- Ta3CSe3, neutral Se-on-C antisite defect in a sheet, supercell size: 28 atoms, reference: pure elements: DFT-HSE06 (remark: doubtful: it includes the strain energy of another functional's geometry) formation energy E_f 2.8 eV
- (110) V2Mo13 surface (P-1), 8.3 Å thick film: DFT-PBEsol work function φ 3.9 eV
- Y2Zr2BiSb (Cmcm): DFT (LDA) DOS within ~0.4 eV of E_F 0.949 states/eV per atom
- CuAgAl2Te4 (I-4): BEEF-vdW volume per atom 30 Å³/atom